DFT results

compound, system, method, density of states within about 0.4 eV of the Fermi level [states/eV per atom]
orthorhombic PdGe, "neutral Nᵢ center, calculated in a cell of 32 atoms", r²SCAN, 0.262